First-principles data

ordered Hf0.25Zr0.5Ti0.25O2 in #12, neutral point defect Ti_Zr, relative to the pure elements, supercell of 36 atoms by vdW-DF3-opt2 (remark: doubtful: it includes the strain energy of another functional's geometry) -> defect formation energy 0.87 eV
W2NbVO10 in #99, neutral point defect v_O (next to 1 V and 1 W), relative to the pure elements, supercell of 28 atoms by r2SCAN+rVV10 (remark: doubtful: it includes the strain energy of another functional's geometry) -> defect formation energy 3.67 eV
InAg in #191, neutral point defect Ag_In (site 1 of 2), 36-atom host supercell, In-rich regime by r2SCAN meta-GGA -> defect formation energy 0.44 eV
ordered Sn0.5Ge0.5InP2 in #42, neutral point defect V_P (site 1 of 2), relative to the pure elements, supercell of 32 atoms by DFT-LDA (remark: doubtful: it includes the strain energy of another functional's geometry) -> defect formation energy 0.40 eV
SrRhF6 in R-3m, neutral H interstitial, 24-atom cell, from the pure elements by SevenNet-l3i5 (machine-learned potential) -> defect formation energy -0.65 eV
ordered Hf0.5Zr0.5TaTe4 in #164, neutral point defect V_Ta, relative to the pure elements, supercell of 36 atoms by MACE-MPA-0 (machine-learned potential) (remark: doubtful: it includes the strain energy of another functional's geometry) -> defect formation energy 1.56 eV
Cu2CdGeS4 in I-42m, neutral Cd vacancy, 32-atom cell, from the pure elements by DFT-LDA (remark: doubtful: it includes the strain energy of another functional's geometry) -> defect formation energy 2.37 eV
PtScGe in #62, neutral point defect Pt_i, relative to the pure elements, supercell of 24 atoms by DFT-LDA (remark: doubtful: it includes the strain energy of another functional's geometry) -> defect formation energy 0.90 eV